Simulation summary

Nb₄Tl₂O₁₁ (100) [C2/c] by HSE06, as a correction to r2SCAN+rVV10 → E_vac − E_VBM (HSE06) 5.31 eV, depth of the HSE06 conduction band minimum below the vacuum level 2.16 eV
VInO₂F₄ (001) [P2₁/m] by HSE06, as a correction to r2SCAN+rVV10 (remark: the crystal distorts in a learned potential) → E_vac − E_VBM (HSE06) 10.75 eV, depth of the HSE06 conduction band edge below the vacuum level at the most stable surface 5.68 eV
NbCuF₈ (010) [P2/c] by HSE06, with the vacuum from r2SCAN+rVV10 → E_vac − E_VBM (HSE06) 11.80 eV, depth of the HSE06 conduction band edge below the vacuum level at the most stable surface 8.07 eV
Ge4Se7F2 [C2], (001) surface by HSE06, as a correction to r2SCAN+rVV10 → E_vac − E_VBM (HSE06) 7.82 eV, depth of the HSE06 conduction band minimum below the vacuum level 5.78 eV
InBiF₈ (001) [C2/c] by HSE06, as a correction to r2SCAN+rVV10 → E_vac − E_VBM (HSE06) 12.28 eV, depth of the HSE06 conduction band edge below the vacuum level at the most stable surface 7.18 eV
Ba6WH6O6 [R-3], (0001) surface, against: Si by HSE06, as a correction to r2SCAN+rVV10 → E_vac − E_VBM (HSE06) 5.24 eV, depth of the HSE06 conduction band minimum below the vacuum level 2.09 eV
BeAu2O4 [P4/nmm], (001) surface by HSE06, as a correction to r2SCAN+rVV10 → E_vac − E_VBM (HSE06) 9.29 eV, depth of the HSE06 conduction band minimum below the vacuum level 6.24 eV
MoTe₅O₁₈ (112̄2) [P3̄] by HSE06, as a correction to r2SCAN+rVV10 (remark: about 0.8 eV more on a face of like energy) → E_vac − E_VBM (HSE06) 9.63 eV, depth of the HSE06 conduction band edge below the vacuum level at the most stable surface 6.46 eV